Hf5S7Se3, As on the S site (site 6 of 7) in a sheet, site fraction 1/14
functional: DFT-HSE06
remark: doubtful
total spin moment per cell: 0.000 Bohr magnetons
largest on-site spin moment: 0.000 Bohr magnetons

CdI2-type silicon(IV) sulfide, W on the Si site, site fraction 1/24
functional: rVV10
total spin moment per cell: 2 Bohr magnetons
largest on-site spin moment: 0.977 Bohr magnetons

trigonal SnSi11 (space group #157), neutral Si vacancy (site 2 of 5), 36-atom host supercell
functional: BEEF-vdW
remark: doubtful
total spin moment per cell: 0.247 Bohr magnetons
largest on-site spin moment: 0.028 Bohr magnetons

thortveitite-type indium digermanate, Cu on the Ge site, site fraction 1/6
functional: r2SCAN+rVV10
total spin moment per cell: 1 Bohr magnetons
largest on-site spin moment: 0.386 Bohr magnetons

cubic Co2FeAl (space group #225), Ge on the Al site, site fraction 1/8
functional: DFT-HSE06
total spin moment per cell: 41.02 Bohr magnetons
largest on-site spin moment: 3.184 Bohr magnetons

rock-salt muriate of potash (space group #225), neutral K vacancy, 32-atom host supercell
functional: mBJ
total spin moment per cell: 1 Bohr magnetons
largest on-site spin moment: 0.139 Bohr magnetons

CuC3NH4I, neutral H vacancy (site 4 of 4) in a sheet, 40-atom host supercell
functional: r2SCAN+rVV10
total spin moment per cell: 1 Bohr magnetons
largest on-site spin moment: 0.153 Bohr magnetons

orthorhombic FrTl2F7 (space group #65), neutral H at an interstitial site, 30-atom host supercell
functional: DFT (LDA)
total spin moment per cell: 1 Bohr magnetons